Computed values

Formula & Space group & System & Functional & Remark & Magnesium-25 quadrupole coupling constant eQV_zz/h [MHz] & Voronoi atomic spin population ρ [electrons] \\
\hline
alpha-Al$_{2}$O$_{3}$ & R$\bar{3}$c, #167 & Si$_\text{Al}$-Mg$_\text{Al}$ complex, charge -1, spin 1/2, about C1 symmetry, nucleus: Mg with 6 O at 1.94 to 2.09 Å, part of the defect, 3.11 Å from the atom with the most spin & DD-PBE0 on HSE06 geometries & this charge is never the stable one & 3.53 & 0.001 \\
anatase (TiO$_{2}$) & - & H$_\text{i}$-Mg$_\text{Ti}$ complex, charge 0, spin 1/2, about Cs symmetry, nucleus: Mg with 6 O at 2.04 to 2.18 Å, part of the defect, 2.18 Å from the atom with the most spin & r2SCAN on HSE06 geometries & this charge is never the stable one & 4.74 & -0.002 \\
magnesium oxide (MgO) & Fm$\bar{3}$m, #225 & N$_\text{O}$-N$_\text{O}$ complex, charge -1, spin 1/2, about D2h symmetry, nucleus: Mg with 2 N at 2.09 to 2.10 Å and 4 O at 2.11 to 2.16 Å, 2.09 Å from the atom with the most spin, mean of 2 alike & PBEsol on HSE06 geometries & - & 6.74 & 0.006 \\
4H-SiC & - & O$_\text{i}$-Mg$_\text{Si}$ complex, 4H polytype, charge -1, spin 1/2, on the quasi-cubic site of Si, about Cs symmetry, nucleus: Mg with 1 O at 1.94 Å and 4 C at 2.05 to 2.34 Å, part of the defect, 2.34 Å from the atom with the most spin & DD-PBE0 on HSE06 geometries & - & 18.7 & 0.020 \\
monoclinic HfO$_{2}$ & - & Li$_\text{i}$-Mg$_\text{Hf}$ complex, charge 0, spin 1/2, about C1 symmetry, nucleus: Mg with 6 O at 2.01 to 2.27 Å and 1 Li at 2.35 Å, part of the defect, 2.26 Å from the atom with the most spin & DD-PBE0 on HSE06 geometries & this charge is never the stable one & 6.89 & -0.004 \\
β-Si$_{3}$N$_{4}$ & P6$_{3}$/m, #176 & Mg$_\text{Si}$-Ge$_\text{Si}$ complex, charge -1, spin 1/2, about Cs symmetry, nucleus: Mg with 4 N at 1.92 to 2.00 Å, part of the defect, 2.0 Å from the atom with the most spin & r2SCAN on HSE06 geometries & - & 9.66 & -0.002 \\
2H-AlN & - & Mg$_\text{Al}$-Hf$_\text{Al}$ complex, charge +1, spin 1/2, about Cs symmetry, nucleus: Mg with 4 N at 1.99 to 2.18 Å, part of the defect, 2.18 Å from the atom with the most spin & r2SCAN on HSE06 geometries & - & 17.0 & 0.024 \\
cubic diamond (C) & - & Mg$_\text{C}$-Ge$_\text{C}$ complex, charge +1, spin 1/2, about Cs symmetry, nucleus: Mg with 9 C at 1.83 to 2.12 Å and 1 Ge at 2.25 Å, part of the defect, 1.86 Å from the atom with the most spin & PBEsol on HSE06 geometries & - & -11.2 & 0.027 \\
monoclinic Ga$_{2}$O$_{3}$ & - & Mg$_\text{Ga}$-In$_\text{Ga}$ complex, charge +1, spin 1, on the Ga site with 6 O at a mean 2.00 Å and the Ga site with 6 O at a mean 2.00 Å, about C1 symmetry, nucleus: Mg with 6 O at 1.96 to 2.15 Å, part of the defect, 2.15 Å from the atom with the most spin & PBEsol on HSE06 geometries & - & -7.08 & -0.006 \\